Calculated properties

compound	symmetry	method	result
BaPt3Be2	P6/mmm	r2SCAN meta-GGA	phonon-limited resistivity at 300 K along the most conductive direction (r2SCAN) 5.35 μΩ cm; r2SCAN electrical resistivity anisotropy ratio (max/min) 3.82; r2SCAN electron-phonon resistivity at 77 K in the Ziman approximation 1.84 μΩ cm; r2SCAN phonon-limited TCR at 300 K 0.375 % per K; electron momentum relaxation time at 300 K (Drude model) 15.1 fs; r2SCAN plasma frequency 5.55 eV
L12 AlZr$_3$	-	r2SCAN meta-GGA	phonon-limited resistivity at 300 K along the most conductive direction (r2SCAN) 36.51 μΩ cm; r2SCAN electrical resistivity anisotropy ratio (max/min) 1; r2SCAN electron-phonon resistivity at 77 K in the Ziman approximation 5.72 μΩ cm; r2SCAN phonon-limited TCR at 300 K 0.36 % per K; Drude mean free time of electrons at 300 K from the r2SCAN functional 9.5 fs; r2SCAN plasma frequency 3.75 eV